Calculated properties

r2SCAN gives the Al2CO(110) surface [I-42d] (6.2 Å film) a CBM depth below vacuum of 3.75 eV. BEEF-vdW predicts that ZrMoS4 [P-3m1] has a near-Fermi-level density of states (DOS, window half-width ≈ 0.4 eV) of 0.258 states/eV per atom. PBEsol predicts that the BaAl2S4(100) surface [I422] (15.3 Å film) has a valence band maximum below the vacuum level of 6.22 eV. N12-SX gives the (11-20) surface of LaTlSSe [R3m] (4.3 Å film) a calculated smallest valence-to-conduction band gap at the same k-point of 3.278 eV. HSE06 predicts that SrIrZnSn [R3m] (remark: doubtful: it includes the strain energy of another functional's geometry) has a ΔHf of -0.44 eV atom⁻¹. PBEsol gives neutral Sb_P (site 2 of 2) in In3NPSb [Cm] (36-atom cell, from the pure elements) a formation enthalpy of 0.87 eV. HSE06 gives a (110) film of MgF2 (about 10 Å thick, with Br for the outermost F) a calculated band-gap energy of 2.37 eV. LDA predicts that Re_Si in Ta2Si [I4/mcm] (1 in 8) has a near-Fermi-level density of states (DOS, window half-width ≈ 0.4 eV) of 0.674 states/eV per atom. HISS predicts that ScInMn2O6 [R3] (remark: doubtful) has a calculated maximum gap around the Fermi energy of 1.623 eV. r2SCAN predicts that neutral V_Ir (site 3 of 3) in Ti4Ir3 [P-1] (28-atom cell, Ti-rich) has a formation enthalpy of 0.27 eV. mBEEF gives Ti3Pd3SiGe2 [P-62m] a ΔHf of -0.83 eV atom⁻¹. HSE06 gives Cd3Zn3Te2S2Se2 [Cm] a density of 5.239 g/cc, an average nearest-neighbor distance of 2.493 Å, a cell length a of 18.37 Å, a cell length b of 4.216 Å, a cell length c of 8.520 Å and a conventional-cell β of 103.8 degrees.